Computed values

At the r2SCAN meta-GGA level, vacancy-mediated migration of Ag in dinickel silicide (Ni2Si) (space group No. 62) (substitutional on the Ni site, paired with a Ni vacancy, b < a < c setting) shows a Bader charge on Ag in the most stable configuration of -0.10 e, a magnetic moment of Ag in the lowest-energy state of 0 Bohr magnetons, a relaxation volume in the lowest-energy state of 2.8 Å^3, a minimum Ag-Si distance in the ground state of 2.51 Å and a minimum Ag-Ni distance in the ground state of 2.58 Å.

At the r2SCAN meta-GGA level, Ag on the Ta site in tantalum mononitride (TaN) (space group No. 189) (lowest-energy inequivalent site) shows a partial charge on silver from Bader analysis of 0.26 e, a magnetic moment on the Ag atom of 0 Bohr magnetons, a defect relaxation volume of 2.0 Å^3 and a shortest Ag-N interatomic distance of 2.19 Å.

According to r²SCAN on r²SCAN+rVV10 geometries, a surface Ag atom (bonded to 9 Ag, and to C of the adsorbate; 0.2 Å above the adsorbate-free surface's top heavy atom) beside the adsorbed product of the step AlMe3 → AlMe2* + Me* on clean Ag(111) surface (surface coverage 0.87 nm⁻²) (remark: the product may have lower forms) has a Bader effective charge of silver in the ground state of 0.07 e and an Ag Bader charge (core-hole state, incl. hole charge) of 0.51 e.

At the r2SCAN meta-GGA level, a single interstitial Ag atom in a-HfO2 (net charge -1, mean of per-cell minimum-energy sites) (remark: a learned potential made the glass; an electronic state is unsure) shows an atoms-in-molecules (AIM) charge on Ag of -0.35 e and a total magnetisation of 0.0 Bohr magnetons.

According to r2SCAN meta-GGA, vacancy-mediated migration of Ag in niobium mononitride (NbN) (space group No. 187) (replacing nitrogen, with a nitrogen-site vacancy as its partner) has a Bader charge on Ag at the saddle point of -0.60 e, an Ag magnetic moment at the saddle point of 0 Bohr magnetons, a saddle-point relaxation volume of 18.2 Å^3, a d_min(Ag-N) at the TS of 2.15 Å and a d_min(Ag-Nb) at the TS of 2.38 Å.

According to r2SCAN meta-GGA, an Ag atom inserted into amorphous SiOCN containing 11% H (+1 charge state, average over supercells) (remark: the glass is a bond-switching model) has a QTAIM charge of Ag at the transition state of migration of 0.70 e, a total spin magnetic moment at the top of the migration barrier of 0.0 Bohr magnetons, a closest-atom distance from Ag in the transition-state configuration for migration of 2.31 Å and a deformation energy of the glass at the diffusion transition state of 0.49 eV.